| crystal | symmetry | system | theory | remark | result | experimental value |
|---|---|---|---|---|---|---|
| zinc-blende SiGe | - | - | GW (G₀W₀@PBE) | - | calculated band gap Eg 1.01 eV | Si0.5Ge0.5 (alloy, amorphous): optical gap 1.45 eV (film, hydrogenated a-Si,Ge:H, about 50 at.% Ge, glow discharge, Tauc plot) |
| TiZrSn₂O₆ | R3m | - | r2SCAN meta-GGA | doubtful | electron effective mass 1.44 m0 | - |
| HfSiO₄ | Cmmm | on the lattice of TiSiO4 | DFT (PBE) | - | static relative permittivity 17.2 | unstrained HfSiO4 (amorphous): static permittivity 15 |
| SnSi2Ge3 | Cc | - | DFT (PBE) | - | cell volume per atom 24.3 Å³/atom | - |
| Pb₄S₃Se | Imm2 | - | rev-vdW-DF2 | doubtful | direction-averaged hole mass mh (harmonic mean) 0.200 m0 | - |
| SnNiAg₂ | Pm | +2.25% biaxial strain in the (001) plane | PET-OMat-S (machine-learned potential) | - | cell volume per atom 17.6 Å³/atom | - |
| Zr₂LaKO₆ | Amm2 | - | SevenNet-l3i5 (machine-learned potential) | without LO-TO splitting | highest Γ-point phonon frequency 723 cm⁻¹ | - |
| HgCd₃S₂Se₂ | Pmm2 | -1.5% biaxial strain in the (100) plane | DFT (PBEsol) | doubtful: the gap is so narrow that the bands may be inverted | direction-averaged hole mass mh (harmonic mean) 0.122 m0 | - |